Calculated properties

HSE06 predicts that a (110)-oriented As1 Fe1 Mn2 surface (F$\bar{4}$3m) (4.0 Å thin film) has a net moment of 2.68 μB per atom.
r2SCAN gives Co2 Ni1 Pt6 (Fmmm) a net moment of 0.80 μB per atom.
r2SCAN gives Er2 O7 Zr2 (C2/m) a net moment of 0.55 μB per atom.
LDA gives a (001)-oriented film of Ni4 Pt5 (roughly 8 Å in thickness, a {210} face of the cubic parent, outermost nickel substituted with iridium) a net moment of 0.30 μB per atom.
mBEEF predicts that a (10$\bar{1}$0)-oriented Br6 Cr1 Cs2 Li1 surface (P$\bar{3}$m1) (19.3 Å thin film) has a net moment of 0.30 μB per atom.
MS1 gives a (001)-oriented Co1 Pt1 surface (P4/nmm) (7.2 Å thin film) (remark: doubtful) a net moment of 1.14 μB per atom.
PBEsol predicts that a (100) film of ScFeSi (about 10 Å thick (on the ordered crystal's own axes), with Mn for the outermost Fe) has a net moment of 0.46 μB per atom.
HSE06 predicts that a (110)-oriented Fe1 Ga1 Mn1 surface (I4mm) (5.5 Å thin film) has a net moment of 2.13 μB per atom.
r2SCAN predicts that the (11-20) surface of Co5Pd3 (P3m1) (6.5 Å film) has a net moment of 1.35 μB per atom.
r2SCAN gives a (001)-oriented Al12 V1 surface (Im$\bar{3}$) (7.5 Å thin film) a net moment of 0.11 μB per atom.
HSEsol predicts that the (110) surface of MnRh2Al3 (P4/mmm) (8.3 Å film) has a net moment of 0.54 μB per atom.
HSE06 gives As3 O16 P1 Sc2 V2 (Cm) a net moment of 0.17 μB per atom.
WC gives Co (Fm-3m) a net moment of 1.62 μB per atom. Measurements on it find a saturation moment per atom of 1.7 μB (fcc, approximate value).
BEEF-vdW predicts that Na3CrSiCO7 (P21/m) has a net moment of 0.23 μB per atom.
r2SCAN predicts that the (110) surface of MnFe2Ge (Fm-3m) (7.9 Å film) has a net moment of 1.83 μB per atom.
r2SCAN predicts that a (010)-oriented film of Mg1 Ni5 (t ≈ 11 Å, outermost Ni atoms replaced with Pd) has a net moment of 0.33 μB per atom.
TM predicts that Mo2 S4 Se3 Te1 V2 (Pm) has a net moment of 0.14 μB per atom.
optB88-vdW predicts that a (101)-oriented film of Ag1 Ti1 Zr1 (t ≈ 10 Å, outermost Ag atoms replaced with Li) has a net moment of 0.08 μB per atom.
HISS gives a (101)-oriented Br2 Cl4 K2 Mn1 surface (I4/mmm) (22.6 Å thin film) a net moment of 0.33 μB per atom.
N12 predicts that a (010)-oriented film of As2 Co2 Ni3 (film thickness ~11 Å, plane indexed on the ordered lattice, Fe replacing the outermost Co atoms) has a net moment of 0.37 μB per atom.
r2SCAN+rVV10+SOC gives O6 Pt2 Ru1 (P$\bar{3}$1m) a net moment of 0.22 μB per atom.
optPBE-vdW gives the (100) surface of CaRhCoP2 (I-4m2) (5.8 Å film) a net moment of 0.00 μB per atom.
BEEF-vdW gives a (010)-oriented Fe2 Mn1 Ni3 surface (Amm2) (6.9 Å thin film) a net moment of 1.77 μB per atom.
r2SCAN gives Ho1 Pd2 Si2 (I4/mmm) a net moment of 0.79 μB per atom.